First-principles data

[HSE06, as a correction to r2SCAN+rVV10] trigonal MgGeTeO6 (P-31c), (11-20) facet: ionisation energy by HSE06 = 9.70 eV, electron affinity by HSE06 = 4.94 eV
[HSE06, as a correction to r2SCAN+rVV10] delafossite YCuO2 (R-3m), (01-12) facet, against: GaAs: ionisation energy by HSE06 = 5.30 eV, electron affinity by HSE06 = 1.37 eV
[HSE06, as a correction to r2SCAN+rVV10] tetragonal K2Ba3Hf2O5ClF5 (P4mm), (1 0 0) facet (remark: from the mean of two faces 0.6 eV apart; a learned potential puts a cut that couldn't be used 0.48 J/m² lower): ionisation energy by HSE06 = 5.42 eV, electron affinity by HSE06 = 0.67 eV
[HSE06, as a correction to r2SCAN+rVV10] rhombohedral MoB6O12 (R-3), (12-32) facet: ionisation energy by HSE06 = 8.47 eV, electron affinity by HSE06 at the most stable face = 4.59 eV
[HSE06, with the vacuum from r2SCAN+rVV10] cubic Cs2HfCl6 (Fm-3m), (1 1 1) facet: ionisation energy by HSE06 = 7.66 eV, electron affinity by HSE06 at the most stable face = 2.11 eV
[HSE06, as a correction to r2SCAN+rVV10] Zn2SiO4 phase II, (1 1 0) facet (remark: about 1.3 eV less on a face of like energy): ionisation energy by HSE06 = 9.02 eV, electron affinity by HSE06 at the most stable face = 4.23 eV
[HSE06, as a correction to r2SCAN+rVV10] triclinic Ni2V4MoO15 (P-1), (0 0 1) facet: ionisation energy by HSE06 = 8.93 eV
[HSE06, as a correction to r2SCAN+rVV10] monoclinic GeSi2O6 (C2), (0 0 1) facet, against: CdTe: ionisation energy by HSE06 = 9.75 eV, electron affinity by HSE06 = 2.94 eV
[HSE06, as a correction to r2SCAN+U] rhombohedral Ba3Mo2O9 (R-3c), (01-12) facet, against: GaAs: ionisation energy by HSE06 = 6.92 eV, electron affinity by HSE06 = 2.71 eV
[HSE06, as a correction to r2SCAN+rVV10] rhombohedral C60 polymer (C), (10-14) facet: ionisation energy by HSE06 = 5.53 eV, electron affinity by HSE06 = 4.14 eV [measured: C (diamond, Fd-3m): electron affinity -1.3 eV (hydrogen-terminated surface); C60 (fullerite, Fm-3m): ionisation energy 6.2 eV (UPS)]
[HSE06, as a correction to r2SCAN+rVV10] tetragonal Cu2BeSiS4 (I-4), (1 1 0) facet, against: water (remark: a learned potential puts a cut that couldn't be used 0.14 J/m² lower): ionisation energy by HSE06 = 6.10 eV, electron affinity by HSE06 = 3.11 eV
[HSE06, as a correction to r2SCAN+rVV10] monoclinic Hg2(HF)(OH)2F2 (P21), (0 0 1) facet: ionisation energy by HSE06 = 7.70 eV, electron affinity by HSE06 at the most stable face = 4.69 eV
[HSE06, as a correction to r2SCAN+rVV10] monoclinic Bi2ZnTiMoO9 (C2), (0 0 1) facet: ionisation energy by HSE06 = 7.89 eV, electron affinity by HSE06 at the most stable face = 4.73 eV
[HSE06, as a correction to r2SCAN+rVV10] orthorhombic ordered Cd0.5Zn0.5O (Pna21), (1 0 0) facet: ionisation energy by HSE06 = 6.59 eV, electron affinity by HSE06 = 4.98 eV
[HSE06, as a correction to r2SCAN+rVV10] NaPrTe2 (R-3m), (0001) surface (remark: about 1.4 eV more on a face of like energy; 4f levels left out): ionisation energy by HSE06 = 3.81 eV, electron affinity by HSE06 = 2.10 eV
[HSE06, as a correction to r2SCAN+rVV10] orthorhombic InO(OH) (Pmn21), (1 0 0) facet: ionisation energy by HSE06 = 7.25 eV, electron affinity by HSE06 = 3.53 eV
[HSE06, as a correction to r2SCAN+rVV10] luzonite-type In0.75Ga0.25As (P-43m), (1 1 0) facet: ionisation energy by HSE06 = 5.22 eV, electron affinity by HSE06 at the most stable face = 4.46 eV
[HSE06, as a correction to r2SCAN+rVV10] tetragonal CsAl2SbTe2 (P-4m2), (0 0 1) facet: ionisation energy by HSE06 = 2.03 eV, electron affinity by HSE06 at the most stable face = 0.29 eV
[HSE06, as a correction to r2SCAN+rVV10] CsTaO3 (Fd-3m), (100) surface: ionisation energy by HSE06 = 6.86 eV, electron affinity by HSE06 = 2.27 eV
[HSE06, as a correction to r2SCAN+rVV10] wurtzite MgTe, (10-10) facet, atoms: as cut, against: CdTe: ionisation energy by HSE06 = 5.47 eV, electron affinity by HSE06 = 2.11 eV
[HSE06, as a correction to r2SCAN+rVV10] monoclinic WO2(SO4) (P21/c), (1 0 0) facet: ionisation energy by HSE06 = 10.51 eV, electron affinity by HSE06 at the most stable face = 6.68 eV
[HSE06, as a correction to r2SCAN+rVV10] orthorhombic Ba2AsF (Pca21), (1 1 0) facet: ionisation energy by HSE06 = 3.39 eV, electron affinity by HSE06 at the most stable face = 1.56 eV
[HSE06, as a correction to r2SCAN+rVV10] chalcopyrite AgInTe2, (1 1 0) facet: ionisation energy by HSE06 = 5.41 eV, electron affinity by HSE06 at the most stable face = 4.29 eV
[HSE06, with the vacuum from r2SCAN+rVV10] monoclinic Ag2MgNb2O4F6 (P21/c), (1 0 0) facet: ionisation energy by HSE06 = 9.24 eV, electron affinity by HSE06 at the most stable face = 5.81 eV